First-principles data

first transition state in the aqueous cleavage of the Si-O bond of SiF2-O in the ring SiF2O(SiH2O)3 (a cluster model of SiO2) by OH⁻, 3 further explicit waters, etchant at 1 mol/L, associative path; at this point: Si-O forms and H transfer by B3LYP-D4/C-PCM -> internuclear distance of the scissile Si–O bond to the leaving group 1.612 Å, magnitude of the imaginary vibrational frequency 146 cm-1, internuclear distance of the nascent Si–O bond 2.396 Å, angle between the incoming and leaving groups at the reaction center 81 deg
amorphous SiO2 with 4.1 OH per nm², etch step (*O)3Si(OH) + H2O(g) + H2O(g) → (*O)2Si(OH)2 + *OH + H2O(g) (H2O breaking the Si-O back bond, with a second H2O as the proton's relay), at the Si that starts bonded to O at 1.60, O at 1.63, O at 1.64 and O at 1.64 Å, whose 1.64 Å bond breaks, 1.45 nm² cell by r2SCAN+rVV10 (remark: one patch of a glass that a learned potential made; one site of one small amorphous model; the surface is metastable, as it has a lower form) -> newly formed Si–O bond distance in the product state 1.63 Å, newly formed O–H bond distance in the product state 0.97 Å